YAgBi₂ (P4/nmm, tetragonal), (001)-oriented surface by r2SCAN meta-GGA → r²SCAN ΔE_ads(O) -1.039 eV, r2SCAN-calculated adsorption energy E_ads for OOH 1.75 eV, r²SCAN adsorption energy difference ΔE_O − ΔE_OOH -2.79 eV
Co₂₀Ga₃B₆ (Fm-3m, cubic), (111)-oriented surface, slab: large by r2SCAN meta-GGA → r²SCAN ΔE_ads(O) -0.54 eV
6H-perovskite Ba₃CoIr₂O₉, (10-10)-oriented surface by r2SCAN meta-GGA → r²SCAN ΔE_ads(O) 1.69 eV
LiMgAg₃ (P4/mmm, tetragonal), (110)-oriented surface, slab: large by r2SCAN meta-GGA → r²SCAN ΔE_ads(O) -0.559 eV, r2SCAN-calculated adsorption energy E_ads for OOH 2.10 eV, r²SCAN adsorption energy difference ΔE_O − ΔE_OOH -2.66 eV
TaW (Fd-3m, cubic), (110)-oriented surface by r2SCAN meta-GGA → r²SCAN ΔE_ads(O) -2.383 eV